First-principles data

| Formula | Symmetry | Case | Theory | Remark | Result | lab value |
|---|---|---|---|---|---|---|
| LiAg2NbS4 | P-42m | - | PBEsol | doubtful: the cell and its end members may not have kept one structure | mixing energy relative to Li3NbS4 and Ag3NbS4 in the P-43m structure -9.013 meV/atom | - |
| MgGeSn2O6 | R3 | - | PBE | - | formation energy -1.66 eV/atom | - |
| Bi1 Sb1 Sn1 Te4 | R3m, rhombohedral | atomically thin sheet, thickness of 2 layers | LDA | - | conduction-band effective mass 0.10 mₑ | - |
| ordered SnSSe0.5Te0.5 | Cm, monoclinic | atomically thin sheet, 1-layer | r2SCAN+D3(BJ) | - | DOS within ~0.2 eV of EF 0.214 states/eV per atom | - |
| Hg2 Se1 Te2 Zn1 | Imm2, orthorhombic | (100) slab, 8.8 Å thick film | LDA | - | E_vac − E_CBM 4.42 eV | - |
| Cr2PAs | Pmn21 | (100) surface, 4.7 Å film | PBEsol | doubtful | work function Φ 4.77 eV | - |
| Na4 S4 Sn1 | P-42_1c, tetragonal | (001) slab, 3.5 Å thick film | HSE06@PBE | - | theoretical band gap 3.12 eV | bulk Na4 S4 Sn1 (tetragonal, second modification): band gap = 3.25 eV |
| Li2 N2 O3 S3 | C2, monoclinic | - | revPBE+D3(BJ) | doubtful | conduction-band effective mass 1.20 mₑ | - |
| N4 O3 Sc1 Si3 Y1 | Cmm2, orthorhombic | - | HSE06 | - | theoretical band gap 3.87 eV | - |
| Cs3RbF4 | Pm-3m | Ag substituting for Rb, 1 in 4 | PBEsol | - | theoretical maximum gap around the Fermi energy 3.635 eV; theoretical E_gap (HOMO-LUMO) 3.635 eV | - |
| Bi2 Cu1 K1 O6 | R32, rhombohedral | - | SevenNet-l3i5 (machine-learned potential) | doubtful: the cell and its end members may not have kept one structure | mixing energy relative to CuBiO3 and KBiO3 in the R-3c structure 84.78 meV/atom | - |
| ordered SrBiO2Br0.5Cl0.5 | Amm2, orthorhombic | - | SevenNet-l3i5 (machine-learned potential) | - | highest Γ-point phonon frequency of the simulation cell 545.9 1/cm; mixing energy relative to SrBiO2Br and SrBiO2Cl in the Cmcm structure 1.407 meV/atom | - |
| Al5 W1 | P6_322, hexagonal | (10-10) slab, 4.3 Å thick film | revPBE | - | work function Φ 4.19 eV | - |
| HfTe2 | P-3m1 | sheet, 3 layers | revPBE | - | theoretical band gap 0.00 eV | - |
| zinc-blende CdO | - | (110) slab, 5.5 Å thick film | PBEsol | - | E_vac − E_VBM 5.62 eV | - |
| In2AlP3 | Cc | - | LDA | - | theoretical band gap 1.27 eV | - |
| xenotime YPO4 | I41/amd | (110) surface, 7.3 Å film | SevenNet-l3i5 (machine-learned potential) | - | surface formation energy 0.85 J/m^2 | - |
| Ni1 Ru2 | P-3m1, trigonal | - | MACE-MPA-0 (machine-learned potential) | - | B0 246 GPa | - |
| HfSeTe | - | neutral Te-on-Se antisite in a sheet, 36-atom cell | PBEsol | - | thickness between the outermost atoms 3.665 Å; average outward displacement of the defect's nearest neighbors 0.026 Å; max. displacement of host atoms 0.044 Å | - |
| Ga2AlP3 | P3m1 | (11-20) surface, 7.8 Å film | HSE06@PBE | - | theoretical band gap 2.04 eV | - |
| Al6 N5 P1 | P3m1, trigonal | neutral antisite phosphorus on the nitrogen sublattice (P(N)) (site 1 of 5), 36-atom simulation cell | PBEsol | doubtful | DOS within ~0.4 eV of EF 0.101 states/eV per atom | - |
| Zn2Sn3O8 | P63mc | neutral O vacancy (next to 3 Sn), 26-atom cell, from the pure elements | MACE-MPA-0 (machine-learned potential) | - | ΔEf 4.13 eV | - |
| Bi2 Te3 | R-3m, rhombohedral | atomically thin sheet, 1-layer | r2SCAN+D4 | - | E_vac − E_VBM 5.60 eV | Bi2 Te3 (R-3m): ionisation energy = 5.3 eV (photoemission threshold) |
| ordered Sc0.75In0.25N | R-3m, rhombohedral | carbon atom occupying a nitrogen lattice site (C(N)) (next to 3 In and 3 Sc), 6.25% C doping | r2SCAN | - | theoretical maximum gap around the Fermi energy 0.859 eV; theoretical E_gap (HOMO-LUMO) 0.000 eV | - |